Calculated properties

Crystal, Symmetry, Case, expt., Theory, Remark, Result
CdAlInS2Te2, #5, -, -, r²SCAN, -, lattice parameter along the a axis 8.423 Å; b-axis length 11.04 Å; lattice parameter c 6.056 Å; ρ 4.586 g/cc; mean nearest-neighbor separation 2.446 Å; angle between the a and c axes of the conventional cell 132.5 deg
LaAu, #166, -, -, PET-OMat-S (machine-learned potential), doubtful: it relaxed to a cell whose proportions differ from the given one's by over 8%, Debye temperature from elastic constants 110.1 K
arsenic monoxide (AsO), #15, under an applied pressure of 3 GPa, -, r2SCAN+D3(BJ), -, directional harmonic mean hole mass ⟨1/mh*⟩⁻¹ 0.695 m_e
ST12 germanium, -, -, "Ge (Fd-3m): hole mass 0.35 m_e (300 K, density-of-states)", r²SCAN, -, directional harmonic mean hole mass ⟨1/mh*⟩⁻¹ 0.273 m_e
Ag2CdSnSTe3, #8, "Cm configuration, 50% heteroatomic pairs", -, HSE06, -, ΔE relative to the Cm ordered structure (67% unlike pairs) 0.783 meV/atom
La2Fe2SiGe3, P1, -, -, PBEsol, -, DOS within ~0.4 eV of EF 0.596 states/eV per atom; relative energy vs. Pm ordering 31.97 meV/atom
C4H5N3Se5, #2, -, -, RS-DDH, -, computed minimum direct band gap 2.137 eV
La2MnZnAs2S2, #115, +0.5% isotropic strain within the (100) plane, -, HSEsol, -, computed electronic band gap 0.8 eV
Ta2MoWSi2C6, #8, "+2.4% equibiaxial strain in (001), other strain components zero", -, SevenNet-l3i5 (machine-learned potential), -, ΔE vs. the undeformed cell 19.95 meV/atom; half-trace of the in-plane stress tensor (compression negative) 10.22 GPa
AlGa2N3, #36, uniaxially strained by -3% along [001], -, PBEsol, -, "directional harmonic mean hole mass ⟨1/mh*⟩⁻¹ 0.537 m_e; ΔE vs. the undeformed cell 10.83 meV/atom; σ (uniaxial, tension positive) -10.13 GPa"
CuSnF6, #163, -, -, PBEsol, "doubtful: the average over energy may be far from the value at the Fermi level itself, and can even change the other way", DOS within ~0.4 eV of EF 0.325 states/eV per atom
C4H8N2O4, C2/m, at 6 GPa, -, r2SCAN+D3(BJ), -, computed minimum direct band gap 3.397 eV
ruthenocene (C10H10Ru), -, [100]–[001] shear strain: +1.5%, -, HSE06+D3, -, mean nearest-neighbor separation 1.131 Å; minimum first-shell coordination distance d_min of Ru 2.170 Å; maximum distance from Ru to its first-shell neighbors 2.178 Å
Ba3Hf2S7, #139, -, -, PET-OMat-S (machine-learned potential), -, formation enthalpy -1.9 eV per atom
ordered Ta0.5Nb0.5Ir3, #187, -, -, SevenNet-0 (machine-learned potential), -, mean atomic volume 15 Å3/atom
Cd2ZnS2Se, #156, under an applied pressure of 3 GPa, -, PET-MAD-S 1.6 (machine-learned potential), -, mean atomic volume 23 Å3/atom
ZrTi3SSe7, #8, -, -, rev-vdW-DF2, -, DOS within ~0.4 eV of EF 0.323 states/eV per atom
Ba3ScCo2O9, #164, -, -, BEEF-vdW, -, DOS within ~0.4 eV of EF 0.655 states/eV per atom; spin polarisation of the electronic states near the Fermi level -59.54 %; highest spin moment of any atom 1.045 μB
Rb2GeBr4, #139, -, -, HSE06, -, conduction-band effective mass 0.21 m_e
Cd4SnTe5, #44, -, -, r²SCAN, -, computed electronic band gap 1.3 eV
In6AlAs2Sb5, #8, -, -, SevenNet-0 (machine-learned potential), -, "isotropic shear modulus μ (Hill approximation) 13.59 GPa; aggregate Young's modulus Y (VRH) 36.65 GPa; Hill-averaged Poisson ratio 0.349; hardness (Vickers, empirical estimate) 2.052 GPa; longitudinal wave speed cL in a polycrystal 3.341 km/s; speed of sound (shear waves, polycrystal) 1.611 km/s"
Ba3CaTa4Ir4, #107, -, -, PET-MAD-S 1.6 (machine-learned potential), -, formation enthalpy -0.4 eV per atom
Pd7Cd, #225, -1.2% isotropic strain within the (110) plane, -, HSE06, -, computed electronic band gap 0.0 eV
Ga2Al4P5As, #156, -, -, B1WC, -, computed minimum direct band gap 2.547 eV
Pd4Ag5, #71, -1.5% isotropic strain within the (100) plane, -, r²SCAN, -, DOS within ~0.2 eV of EF 0.347 states/eV per atom; half-trace of the in-plane stress tensor (compression negative) -3.262 GPa
RbAlAsH, #186, -, -, revTPSS, -, formation enthalpy -0.5 eV per atom
Y3GeC, #221, -, -, PET-OMat-S (machine-learned potential), -, formation enthalpy -0.6 eV per atom
In6MoO12, #148, -, -, BLYP, -, computed electronic band gap 2.3 eV
Tl2MnF4, #139, -, -, rSCAN, doubtful: it includes the strain energy of another functional's geometry, formation enthalpy -2.4 eV per atom
Rh5Co, #123, uniaxially strained by -2% along [001], -, r²SCAN, -, DOS within ~0.4 eV of EF 1.224 states/eV per atom; highest spin moment of any atom 2.085 μB
WCo3, P4/mmm, -, -, LDA, -, net magnetic moment μ 0.8 μ_B/atom
NdSH, P4/nmm, -, -, HSE06+SOC, -, highest spin moment of any atom 2.794 μB; magnitude of the largest atomic orbital magnetic moment 2.315 μB